Simulation summary

The reaction [C6H6N]* + TiCl4 → Cl* + [C6H6N]TiCl3 at a full inhibitor layer of aniline (bound by aniline → C6H6N* + ½ H2; 4.5 per nm²) on bare TiN(100) (1.78 nm² cell, gas at 10 Pa) was studied in transition-state theory on rev-vdW-DF2//r2SCAN+rVV10 (remark: not checked against measurements; from a constrained structure, not a true saddle; the true top may be higher; with estimated vibrations), where its log10 of the reactive uptake coefficient at 250 °C equals -28.6.
Within transition-state theory with Eckart tunneling on ωB97M-V//ωB97X-D3(BJ), the gas-phase reaction MoCl5 + cyclo[NHSiH2NHSiH2] → Mo(NHSiH2NHSiH2Cl)Cl4 (second reactant: a molecular model of a silazane ring of two Si; surface modeled: silicon nitride) (remark: not checked against measurements; a structure keeps a stray imaginary mode; overstated, as the saddle lies below the reactants) is found to have a log10(k∞/k_coll) at 100 °C of -0.2, a log10(k∞/k_coll) at 200 °C of -1.2, a log10(k∞/k_coll) at 300 °C of -2.1 and a log10(k∞/k_coll) at 400 °C of -2.7.
the gas-phase reaction MoO2Br2 + Si(OCH3)(OSiH3)3 → MoO2(CH3O)Br + SiBr(OSiH3)3 (second reactant: a molecular model of a methoxy group; surface modeled: silica) was studied in transition-state theory with Eckart tunneling on ωB97M-V//ωB97X-D3(BJ) (remark: not checked against measurements; part of the path wasn't followed, so the barrier may be higher), where its log10(k∞/k_coll) at 100 °C equals -17.7, its log10(k∞/k_coll) at 200 °C equals -15.7, its log10(k∞/k_coll) at 300 °C equals -14.3 and its log10(k∞/k_coll) at 400 °C equals -13.3.
The reaction N-H* + PCl3 → N-PCl2* + HCl on amorphous Si3N4 with 4.3 NH2 and 4.3 NH per nm² (1.16 nm² cell, gas at 10 Pa) was studied in transition-state theory on optB88-vdW//r2SCAN+rVV10 (remark: r2SCAN+rVV10 missed its lab check on sticking probabilities; its edge-sharing tetrahedra may be unusually reactive; one patch of a glass that a learned potential made; the slab has a lower form), where its log10 of the reactive uptake coefficient at 250 °C equals 0.0.